Computed values

Calculations on neutral Cu on the Au site (Cu_Au) in Pd5Au2Cu (I4/mmm, tetragonal) (supercell of 32 atoms) with HISS yield a DOS near E_F (about ±0.4 eV) of 0.457 states/eV per atom.
Calculations on IrCo4(101) surface (I4/m, tetragonal) (8.9 Å thin film) with r2SCAN yield a work function φ of 4.53 eV.
Calculations on AgMn2AsTe4 (I-42m, tetragonal) with PBEsol+DMFT (remark: not the ground state) yield a largest local d moment surviving at long times in the paramagnet of 4.738 μB and a max. d-shell μ_inst of 4.767 μB.
Calculations on a neutral Pb-on-Te antisite in Pb2STe (R-3m) (32-atom cell, from the pure elements) with r2SCAN yield an E_f of 2.52 eV.
Calculations on a Ge substitutional on As (Ge_As) in La5In2As (I4/mcm, tetragonal) (substituted fraction x = 1/4) with PBEsol yield an energy of substitution of 0.88 eV.
With r2SCAN, we obtain for neutral Cu on the Te site (Cu_Te) (next to 1 Cu, 1 Hg and 2 In) in CuHgInTe3 (Cm, monoclinic) (supercell of 36 atoms) an average nearest-neighbor outward relaxation at the defect site of -0.235 Å and a greatest distance moved by any host atom of 0.434 Å.
With HSE06, we obtain for Ca2SnTe3(010) surface (Immm, orthorhombic) (9.5 Å thin film) a specific surface energy of 0.30 J/m².
With HSE06, we obtain for Ti2NbSb(110) surface (P4/mmm, tetragonal) (4.9 Å thin film) a theoretical band gap of 0.00 eV.
With HSE06, we obtain for the (010) surface of TbH2O2Cl (P21/m) (3.6 Å film) (remark: not the ground state; doubtful: the cells may differ in a second way, such as a distortion that only some of them made, so their differences needn't come from the stated change) an ionisation energy of 7.21 eV.
With r2SCAN, we obtain for Rb2FeI4 (P2_1, monoclinic) a largest atomic spin magnetic moment of 3.511 μB.
Calculations on a Cl substitutional on O (Cl_O) (3-fold site) in ZnIn2TiO6 (R3, rhombohedral) (substituted fraction x = 1/24) with r2SCAN yield a theoretical widest band gap in the vicinity of the Fermi level of 2.735 eV and a theoretical gap between the highest occupied and lowest unoccupied levels of 0.000 eV.
With r2SCAN, we obtain for a neutral Al vacancy (site 2 of 3) in Ni2AgAl3 (P3m1) (24-atom cell) (remark: doubtful: the result may have an error that comes from the set-up or the analysis) an average nearest-neighbor outward relaxation at the defect site of -0.123 Å.
Calculations on a S substitutional on Se (S_Se) (site 1 of 2) in YCu2BiO2Se2 (P4mm, tetragonal) (substituted fraction x = 1/8) with N12 yield an energy of substitution of -0.09 eV.
With HSE06, we obtain for CaMgLaAg(110) surface (P4mm, tetragonal) (8.0 Å thin film) (remark: doubtful: it includes the strain energy of another functional's geometry) a specific surface energy of 0.73 J/m².
With r2SCAN, we obtain for an As substitutional on Sn (As_Sn) (site 1 of 2) in La12InSn3 (P4/mmm, tetragonal) (substituted fraction x = 1/6) a DOS near E_F (about ±0.4 eV) of 1.150 states/eV per atom.
Calculations on NaIn2I3 (Immm, orthorhombic) with PBEsol yield a volume of 37.4 Å³ per atom.